{"formula": "ordered Mg0.5Cd0.5Ag", "sg": "P4/mmm, #123", "xc": "PET-OMAD-S (machine-learned potential)", "remark": "doubtful: the cell and its end members may not have kept one structure", "energy of mixing ΔE_mix (reference states: MgAg and CdAg, both in space group Pm-3m) [meV/atom]": -14.56}